DFT results

[DFT-LDA] Sn3Ge4Si3 (Cm), -3% biaxial strain in the (001) plane: near-Fermi-level density of states (DOS, window half-width ≈ 0.2 eV) = 0.105 states/eV per atom, strain energy E_s = 18.78 meV per atom, mean in-plane stress (negative in compression) = -3.988 GPa
[DFT (PBE)] magnesium zinc oxide (MgZn2O3) (Cm, #8): electron band mass = 0.22 m0
[PET-MAD-S 1.6 (machine-learned potential)] Ti2CN (P4/mmm, #123), +0.8% uniaxial strain along [100] (remark: without LO-TO splitting): ω_max(Γ) = 576 1/cm
[DFT (PBEsol)] ordered Cd0.5Hg0.5S (Cm, #8), -1% uniaxial strain along [100]: computed smallest direct gap = 0.252 eV